First-principles data

CrMn (No. 221)
functional: r2SCAN meta-GGA
net spin moment: 0.35 μB per atom